Crystal & Symmetry & Functional & Density of states N(E) averaged over approximately E$_{F}$ ± 0.2 eV [states/eV per atom] \\
\hline
CaZn$_{2}$AsBi & P3m1 & DFT (PBEsol) & 0.075 \\